DFT results

[r2SCAN] BaZnO2 (Pna21), (010) surface, 11.0 Å film: theoretical band gap = 2.59 eV